DFT (PBEsol) run on Mo(P) Σ3 (111)/[1-10] symmetric tilt grain boundary, bcc Mo host with P at the boundary, one solute atom per 0.69 nm² (remark: only its sign in r2SCAN was checked against measurements) finished: change in ideal work of separation per segregant atom, Rice-Wang thermodynamic model, segregant at its most favourable site on either fracture surface (negative if embrittling) = -0.65 eV